{"compound": "Cs3CeNp3S8", "space_group": "R-3m", "method": "r2SCAN+rVV10", "density of states at the Fermi energy including spin-orbit interaction [per eV per atom]": 0.59}
{"compound": "WFe2P12", "space_group": "Pbcn, no. 60", "method": "r²SCAN", "density of states at the Fermi energy including spin-orbit interaction [per eV per atom]": 0.04, "atomisation energy per atom including spin-orbit effects [eV per atom]": 4.16}
{"compound": "Hf3Ni2Ir", "space_group": "Cmmm, no. 65", "method": "r²SCAN", "density of states at the Fermi energy including spin-orbit interaction [per eV per atom]": 0.62, "atomisation energy per atom including spin-orbit effects [eV per atom]": 6.22}
{"compound": "MgTiNiIr", "space_group": "F-43m", "method": "r²SCAN", "density of states at the Fermi energy including spin-orbit interaction [per eV per atom]": 0.62, "atomisation energy per atom including spin-orbit effects [eV per atom]": 4.89}
{"compound": "TiTaAl", "space_group": "Pnma, no. 62", "method": "r²SCAN", "density of states at the Fermi energy including spin-orbit interaction [per eV per atom]": 0.67, "atomisation energy per atom including spin-orbit effects [eV per atom]": 5.54}
{"compound": "Np2AsH2S", "space_group": "P-3m1, no. 164", "method": "r²SCAN", "density of states at the Fermi energy including spin-orbit interaction [per eV per atom]": 0.87}
{"compound": "Fe4Pd15Pt", "space_group": "P4/mmm", "method": "r²SCAN", "density of states at the Fermi energy including spin-orbit interaction [per eV per atom]": 0.67}
{"compound": "LiYPb2", "space_group": "P4/mmm, no. 123", "method": "r²SCAN", "density of states at the Fermi energy including spin-orbit interaction [per eV per atom]": 0.31}
{"compound": "Li2MgTl", "space_group": "Fm-3m, no. 225", "method": "r²SCAN", "density of states at the Fermi energy including spin-orbit interaction [per eV per atom]": 0.30}
{"compound": "LaSnSb2", "space_group": "P4/mmm, no. 123", "method": "r2SCAN+rVV10", "density of states at the Fermi energy including spin-orbit interaction [per eV per atom]": 0.58}
{"compound": "Ti4IrCu", "space_group": "P4/mmm", "method": "r²SCAN", "density of states at the Fermi energy including spin-orbit interaction [per eV per atom]": 0.47, "atomisation energy per atom including spin-orbit effects [eV per atom]": 5.24}
{"compound": "Sr2Ir3PtGe4", "space_group": "P-4m2, no. 115", "method": "r²SCAN", "density of states at the Fermi energy including spin-orbit interaction [per eV per atom]": 0.49}
{"compound": "HfTaCN", "space_group": "R3m, no. 160", "method": "r²SCAN", "density of states at the Fermi energy including spin-orbit interaction [per eV per atom]": 0.29, "atomisation energy per atom including spin-orbit effects [eV per atom]": 7.72}
{"compound": "Hf6ZnBi2", "space_group": "P-62m, no. 189", "method": "r²SCAN", "density of states at the Fermi energy including spin-orbit interaction [per eV per atom]": 0.42}
{"compound": "Ca2CeTaN4", "space_group": "P2/m, no. 10", "method": "r²SCAN", "density of states at the Fermi energy including spin-orbit interaction [per eV per atom]": 0.37}
{"compound": "Y3VPt12", "space_group": "P4/mmm, no. 123", "method": "r²SCAN", "density of states at the Fermi energy including spin-orbit interaction [per eV per atom]": 0.68, "atomisation energy per atom including spin-orbit effects [eV per atom]": 5.79}
{"compound": "Ba2MnPuSe5", "space_group": "Cmc2_1, no. 36", "method": "r2SCAN+rVV10", "density of states at the Fermi energy including spin-orbit interaction [per eV per atom]": 0.21}
{"compound": "Eu4Ir", "space_group": "I41/amd", "method": "r²SCAN", "density of states at the Fermi energy including spin-orbit interaction [per eV per atom]": 1.35}
{"compound": "L12 Ni3Sn", "method": "r²SCAN", "density of states at the Fermi energy including spin-orbit interaction [per eV per atom]": 0.57}
{"compound": "Sr2PdPtIn4", "space_group": "Amm2, no. 38", "method": "r²SCAN", "density of states at the Fermi energy including spin-orbit interaction [per eV per atom]": 0.41}
{"compound": "SrPdBi3", "space_group": "Pmn2_1, no. 31", "method": "r2SCAN+rVV10", "density of states at the Fermi energy including spin-orbit interaction [per eV per atom]": 0.49}
{"compound": "Ba8PtO2", "space_group": "C2/m, no. 12", "method": "r2SCAN+rVV10", "density of states at the Fermi energy including spin-orbit interaction [per eV per atom]": 0.62}
{"compound": "Sc6SnAs2S3", "space_group": "C2/m, no. 12", "method": "r²SCAN", "density of states at the Fermi energy including spin-orbit interaction [per eV per atom]": 0.37}
{"compound": "Mn3IBr7", "space_group": "Cm", "method": "r2SCAN+U+rVV10", "density of states at the Fermi energy including spin-orbit interaction [per eV per atom]": 0.54}
{"compound": "BaHgSbF", "space_group": "P4/nmm, no. 129", "method": "r2SCAN+rVV10", "density of states at the Fermi energy including spin-orbit interaction [per eV per atom]": 0.09}
{"compound": "NaIrAs", "space_group": "P4/nmm, no. 129", "method": "r²SCAN", "density of states at the Fermi energy including spin-orbit interaction [per eV per atom]": 0.65}
{"compound": "Sn4SbAsTe2", "space_group": "P2/m", "method": "r2SCAN+rVV10", "density of states at the Fermi energy including spin-orbit interaction [per eV per atom]": 0.56}
{"compound": "La2PtAg", "space_group": "P2_1/m, no. 11", "method": "r²SCAN", "density of states at the Fermi energy including spin-orbit interaction [per eV per atom]": 0.84}
{"compound": "Zr2MoAu", "space_group": "P4/mmm", "method": "r²SCAN", "density of states at the Fermi energy including spin-orbit interaction [per eV per atom]": 0.78}
{"compound": "TmIrSn", "space_group": "P-62m, no. 189", "method": "r²SCAN", "density of states at the Fermi energy including spin-orbit interaction [per eV per atom]": 0.58}
{"compound": "La2Au3", "space_group": "I4/mmm, no. 139", "method": "r²SCAN", "density of states at the Fermi energy including spin-orbit interaction [per eV per atom]": 0.59}
{"compound": "Gd2PtBr2", "space_group": "R-3m, no. 166", "method": "r2SCAN+rVV10", "density of states at the Fermi energy including spin-orbit interaction [per eV per atom]": 0.33}